Calculated properties

| Compound | Space group | Case | Functional | Remark | Surface energy γ [J m⁻²] | experiment |
|---|---|---|---|---|---|---|
| WMo2Si6 | C222 | (001) surface, 13.2 Å film | PBEsol | - | 2.22 | - |
| AlGaInP3(010) | Cm | slab thickness = 5.9 Å | r²SCAN+D3(BJ) | doubtful: it includes the strain energy of another functional's geometry | 1.06 | - |
| NbTa2Ge4Si2(001) | C222 | slab thickness = 6.7 Å | r2SCAN | - | 1.97 | - |
| B11 AgZr(100) | - | slab thickness = 6.9 Å | MEAM (force field) | - | 1.97 | - |
| copper aluminum ditelluride(110) | I-42d | slab thickness = 8.5 Å | PBE+D3(BJ) | doubtful: it includes the strain energy of another functional's geometry | 0.56 | - |
| GaInScN3(11-20) | P3m1 | slab thickness = 7.9 Å | RPBE | doubtful: it includes the strain energy of another functional's geometry | 1.69 | - |
| Ga2NP(100) | Pmn21 | slab thickness = 5.2 Å | PW91 | doubtful: it includes the strain energy of another functional's geometry | 0.80 | - |
| Si2CGe(100) | Pmn21 | slab thickness = 10.1 Å | PET-OMat-S (machine-learned potential) | - | 0.97 | - |
| GaZnNi2(110) | P4/mmm | slab thickness = 6.1 Å | PBE | doubtful: it includes the strain energy of another functional's geometry | 1.13 | - |
| aluminum oxide(11-20) | R3m | slab thickness = 7.5 Å | PBEsol | - | 1.66 | Al2O3 (phase not stated): mean surface energy = 0.905 J/m² (polycrystal) |
| AlGaInSb3(11-20) | P3m1 | slab thickness = 8.9 Å | revTPSS | doubtful: it includes the strain energy of another functional's geometry | 0.43 | - |
| zinc-blende copper(I) bromide(110) | - | slab thickness = 8.1 Å | r2SCAN | - | 0.10 | - |
| molybdenum phosphide(10-10) | P63/mmc | slab thickness = 8.3 Å | PET-MAD-S 1.6 (machine-learned potential) | - | 1.67 | - |
| NiPtRu2(010) | C2/m | slab thickness = 4.0 Å | r²SCAN+rVV10 | doubtful: it includes the strain energy of another functional's geometry | 3.00 | - |
| zirconium nitride(10-10) | P63/mmc | slab thickness = 11.0 Å | LDA | doubtful: it includes the strain energy of another functional's geometry | 2.61 | - |
| Ta3MoCo2 | Fmm2 | (110) surface, 8.6 Å film | MACE-MPA-0 (machine-learned potential) | - | 2.58 | - |